Calculated properties

EuRb2Cl4 (I4/mmm, #139) | r2SCAN+rVV10 | net magnetic moment μ: 1.00 μB/atom